Simulation summary

Calculations on Y3Pd in Pnma, No. 62 with r2SCAN yield a shortest Y–Pd bond length of 2.81 angstrom.
With r2SCAN, we obtain for La2AuZn4Ge3 in P-4m2, No. 115 a shortest Zn–Ge bond length of 2.46 angstrom, a shortest Au–Zn bond length of 2.57 angstrom and a shortest La–Ge bond length of 3.30 angstrom.